aqueous-phase [Bi(C3H4N2)(OH)(H2O)4]2+, pentagonal pyramidal, singlet, ligand bound by 1 ring N, protonated at ring N; ligand, in any protonation state: pyrazole / B3LYP-D4/C-PCM with 12 explicit outer waters / mean bismuth–ring nitrogen bond length: 2.477 Å / average Bi–OH bond length: 2.133 Å / mean bond length ⟨Bi–Ow⟩: 2.519 Å / number of hydrogen bonds donated to outer-sphere water molecules: 9 / number of H-bonds accepted by the solute from the outer waters: 2
[Bi(C2H3N3)(H2O)7]³⁺ dissolved in water, square antiprismatic, singlet, ligand bound by 1 ring N, protonated at ring N; ligand, in any protonation state: 1,2,4-triazole / B3LYP-D4/C-PCM with 12 explicit outer waters / mean bismuth–ring nitrogen bond length: 2.569 Å / mean bond length ⟨Bi–Ow⟩: 2.541 Å / number of hydrogen bonds donated to outer-sphere water molecules: 13 / number of H-bonds accepted by the solute from the outer waters: 5